First-principles data

We ran r2SCAN meta-GGA on Gd5Pt2In4 [Pbam] and found that its per-atom electron population of the occupied In(5s) states is 1.2, its occupied In 5s band centre relative to EF is -5.64 eV, its per-atom electron population of the occupied In(5p) states is 2.2 and its occupied In 5p band centre relative to EF is -2.06 eV.